amorphous SiCN:H with a hydrogen content of 21 at.% (simulation cell Si46N32C26H28), one Ne atom, at the bottleneck of one simulation cell, in a ring of 11 Si, 5 C and 6 N atoms, centered 1.83 Å from the nearest atom of the unperturbed glass, shortest contact Ne–H 1.97 Å by r2SCAN on r2SCAN+rVV10 geometries (remark: not checked against measurements; the glass is a bond-switching model) -> permeation barrier (highest point on the lowest-barrier path through the glass, relative to the free gas) 0.33 eV, activation energy for diffusion, from the most stable site to the top of the easiest path through the glass 0.38 eV
amorphous SiO2 network, one Cl2 molecule, one amorphous cell, at its Si8O8 ring bottleneck, nearest atom 2.08 Å from the center in the gas-free matrix, minimum penetrant–matrix distance Cl–O 2.78 Å by r2SCAN on r2SCAN+rVV10 geometries (remark: not checked against measurements; a learned potential made the glass) -> permeation barrier (highest point on the lowest-barrier path through the glass, relative to the free gas) 1.68 eV, activation energy for diffusion, from the most stable site to the top of the easiest path through the glass 1.69 eV
amorphous Si4O5N2 network, one H2 molecule, at one supercell's bottleneck, ringed by 6 Si, 1 N and 5 O atoms and centred 2.11 Å from the nearest atom of the empty host, with a closest H–O contact of 2.17 Å by r2SCAN+rVV10 (remark: not checked against measurements; a learned potential made the glass) -> permeation barrier (highest point on the lowest-barrier path through the glass, relative to the free gas) 0.58 eV, activation energy for diffusion, from the most stable site to the top of the easiest path through the glass 0.72 eV, ZPE correction to the activation energy of permeation 0.15 eV
amorphous SiOCN with 11 at.% H (Si40O40N18C10H14 model), one NH3 molecule, at one supercell's bottleneck, ringed by 7 Si, 2 N and 5 O atoms and centred 1.31 Å from the nearest atom of the empty host, with a closest H–O contact of 1.53 Å by r2SCAN+rVV10 (remark: not checked against measurements; the glass is a bond-switching model) -> permeation barrier (highest point on the lowest-barrier path through the glass, relative to the free gas) 0.99 eV, activation energy for diffusion, from the most stable site to the top of the easiest path through the glass 1.79 eV, ZPE correction to the activation energy of permeation 0.18 eV